Calculated properties

| crystal | space group | functional | Mo local moment [μ_B] | Cr local moment [μ_B] | Co local moment [μ_B] | Ir local moment [μ_B] |
|---|---|---|---|---|---|---|
| MoCrCoIr | No. 47 | r²SCAN | -0.50 | 2.31 | -1.32 | -0.03 |